Simulation summary

PBEsol run on InGaAl2P4(010) slab (Cm, monoclinic), 7.9 Å thin film finished: ionization energy = 5.56 eV
PBE run on ZrSiC2(11-20) slab (R3m, rhombohedral), 9.9 Å thin film finished: ionization energy = 3.60 eV